Calculated properties

DFT-r2SCAN gives monoclinic osmium tetraphosphide (space group P21/c) a volume per atom of 16 Å3/atom. r2SCAN+U predicts that LiMnF4 (space group P1) has a volume per atom of 15 Å3/atom. r2SCAN+rVV10 predicts that TiSBr (space group P3m1) has a density of 4.02 g/cm^3, a cohesion energy of 4.63 eV atom⁻¹ and a density of states at the Fermi level of 0.423 per eV per atom. DFT-r2SCAN gives rhombohedral Ni3Te2S2 (space group R-3m) a density of 6.51 g/cm^3, a cohesion energy of 3.67 eV atom⁻¹ and a density of states at the Fermi level of 0.62 per eV per atom. DFT-PBE gives rhombohedral KNa2Cu3As2 (potassium sodium copper arsenide) (space group R-3m) a ΔHf of -0.3 eV atom⁻¹. r2SCAN+U predicts that monoclinic Cs4V3F10 (cesium vanadium fluoride) (space group C2/m) has a maximum atomic magnetic moment μ_max of 2.21 Bohr magnetons, a volume magnetization μ0M of 0.00 T and an energy gain of the FM state over the most stable alternative spin configuration of -79 meV per magnetic atom. DFT-r2SCAN gives K7Ni4S2F7 (space group Cmmm) a volume per atom of 18 Å3/atom. DFT-r2SCAN predicts that orthorhombic Ti3CN (space group Imm2) has a K0 of 200 GPa. DFT-HSE06 predicts that Rb2LiLu(BO3)2 (space group P-3m1) has a calculated bandgap of 5.8 eV. DFT-r2SCAN gives Co3Al (space group Pm-3m) a density of 7.34 g/cm^3, a decomposition energy ΔEd (compound minus competing phases) of 106 meV per atom, a cohesion energy of 4.60 eV atom⁻¹ and a density of states at the Fermi level of 0.56 per eV per atom. DFT-r2SCAN predicts that tetragonal Co-Ni-Be compound CoNiBe2 (space group P4/mmm) has a ΔHf of -0.3 eV atom⁻¹. PBEsol+U+V gives rhombohedral CaMnO2 (calcium manganese oxide) (space group R-3m) (element: Mn) an average U value from linear response theory of 5.90 eV, a metal–ligand Hubbard ⟨V⟩ (LR) of 0.65 eV and a d-orbital contribution to the valence band maximum from PBEsol+U+V of 24 %. r2SCAN+U+rVV10 predicts that triclinic LiCd13Ti6Cl38 (lithium cadmium titanium chloride) (space group P1) (remark: the magnetic order is undecided) has a maximum atomic magnetic moment μ_max of 1.58 Bohr magnetons, a volume magnetization μ0M of 0.04 T, a magnitude of the spin polarization at the Fermi level of 34 % and an energy gain of the FM state over the most stable alternative spin configuration of -1 meV per magnetic atom. DFT-r2SCAN predicts that Ca2ScFe2Si3 (space group Cmcm) has a ΔHf of -0.4 eV atom⁻¹. DFT-r2SCAN predicts that monoclinic Ta3ReS6 (tantalum rhenium sulfide) (space group Pm) has a ΔHf of -1.0 eV atom⁻¹. r2SCAN+U gives tetragonal Y3Mn2As2F7 (space group P4mm) a calculated bandgap of 1.1 eV.